Calculated properties

Formula  System  Functional  Remark  Quadrupole coupling C_Q of ⁶⁷Zn [MHz]
amorphous InGaZnO_x (In/Ga/Zn molar ratio 2/1/2)  Zn atom (bonded to 4 O at 1.92 to 1.99 Å), non-defective cell, melt-quench realization 1  r2SCAN with semicore states  such values missed their lab check; a learned potential made the glass  17.0